Ir2VZn(110) surface (P4/mmm), 5.9 Å thin film | r2SCAN | E_surf: 2.68 J/m2
GeO4Ti(001) surface (P21/c), 4.9 Å thin film | r2SCAN | E_surf: 1.19 J/m2
MoTa(110) surface (Pmmm), 11.7 Å thin film | r2SCAN | E_surf: 3.15 J/m2
Ag5Cu(110) surface (P4/mmm), 8.1 Å thin film | PET-OMat-S (machine-learned potential) | E_surf: 0.84 J/m2
UCuAs2 (P4/nmm), (100) surface, 3.9 Å film | LDA (remark: doubtful: it includes the strain energy of another functional's geometry) | E_surf: 1.36 J/m2
Mo3Ta2V(110) surface (P4/mmm), 8.9 Å thin film | PBEsol | E_surf: 2.90 J/m2
Ag2CuAl (P4mm), (110) surface, 4.3 Å film | r2SCAN | E_surf: 1.17 J/m2
AgCo3(11-20) surface (P-6m2), 5.2 Å thin film | r2SCAN | E_surf: 1.65 J/m2
InMg2SnSr(100) surface (I4mm), 11.7 Å thin film | BEEF-vdW (remark: doubtful: it includes the strain energy of another functional's geometry) | E_surf: 0.77 J/m2
ordered PbSe0.5Te0.5(110) surface (Pmn21), 12.6 Å thin film | MS2 (remark: doubtful: it includes the strain energy of another functional's geometry) | E_surf: 0.38 J/m2
Y5GeTe4 (I4/m), (001) surface, 9.0 Å film | PET-OMAD-S (machine-learned potential) | E_surf: 0.51 J/m2
monoclinic wolframite-type CuWO4 (P2/c), (001) surface, 10.0 Å film | HSE06 (remark: not the ground state) | E_surf: 0.87 J/m2